1. beta-Si₃N₄, Mg incorporated on the Si sublattice (Mg(Si)), neutral, 2 unpaired electrons, averaged over directions: HSE06 (partly with r2SCAN force constants) + T-matrix and Boltzmann transport (remark: the same calculation in r2SCAN missed its lab check; leaves out scattering by the defect's spin or reorientation; this method makes the pure crystal's conductivity far too high; the force constants are rough) κ_L at room temperature with 1 × 10¹⁷ defects/cm³ 204 W/(m·K), κ_lat(300 K) at a defect concentration of 1×10¹⁸ cm⁻³ 197 W/(m·K), κ_L at room temperature with 1 × 10¹⁹ defects/cm³ 156 W/(m·K), κ_ph (T = 300 K, N_def = 1 × 10²⁰ cm⁻³) 72.1 W/(m·K)